hcp Mg, at 8 GPa by r2SCAN -> mean density of states in a window of roughly ±0.2 eV centred on EF 0.343 states/eV per atom, temperature of fusion (T_fus) 1520 K [experimental value: Mg (hexagonal, P63/mmc) at ambient pressure: melting point 922 K]
ordered In0.4Ga0.6Sb (I-4m2) by PET-OMat-S+D3(BJ) (machine-learned potential) -> bulk modulus K 46 GPa
GaAlN2 (P3m1) by optB88-vdW (remark: doubtful: it includes the strain energy of another functional's geometry) -> formation energy per atom -1.14 eV per atom
ordered Hg0.5Zn0.5S0.75Se0.25 (P3m1) by LAK -> effective mass of electrons 0.11 mₑ
Mg3S2Se (P3m1) by PBE -> formation energy per atom -1.37 eV per atom
ordered Ta0.25Nb0.75N (R-3m), at 7.5 GPa by r2SCAN+SOC -> mean density of states in a window of roughly ±0.2 eV centred on EF 0.423 states/eV per atom
PtRb2S2 (Immm), uniaxial strain ∥ [100]: -1.2% by r2SCAN -> calculated bandgap energy 1.48 eV
Al3Zr4C6 (P63/mmc), +3% strain along [0001], no Poisson relaxation by PBEsol -> mean density of states in a window of roughly ±0.4 eV centred on EF 0.102 states/eV per atom, strain energy Es 11.92 meV per atom, uniaxial stress σ (positive in tension) 10.46 GPa
GeSi13 (R3) by PBEsol -> bulk modulus K 92 GPa
NiCuSn3 (P3m1) by PBE -> formation energy per atom 0.02 eV per atom
delafossite InCuO2 (R-3m) by MACE-MPA-0 (machine-learned potential) -> C44 16.43 GPa, ν (Hill average) 0.366, vL (polycrystal) 4.999 km s⁻¹, transverse elastic wave velocity in the polycrystal 2.299 km s⁻¹, θD from elastic constants 316.9 K
Ir2Ba2N3F3 (Fmm2) by PBE -> crystallographic density Dx 6.341 g/cc, mean nearest-neighbor separation 2.237 Å, cell length a 7.884 Å, length of lattice vector c 7.330 Å, average nearest-neighbor distance at the 3-coordinate Ir site 1.838 Å
ordered Mo0.5W0.5S2, freestanding sheet, isotropic in-plane strain of +3% by LDA -> VBM depth below vacuum 5.93 eV
AgTe (Pnma), -2.4% equibiaxial strain in (001) by PET-OMAD-S+D3(BJ) (machine-learned potential) (remark: doubtful: it relaxed to a cell whose proportions differ from the given one's by over 8%) -> strain energy Es 7.518 meV per atom, average in-plane normal stress (+ tensile, − compressive) -2.092 GPa
ordered Sn1.5Ge0.5SiN4 (Pm), uniaxial strain ∥ [010]: -0.75% by PBE -> effective mass of electrons 0.24 mₑ
Ge2VBiS5 (P3m1) by rVV10 -> cell volume per atom 21.7 Å³ per atom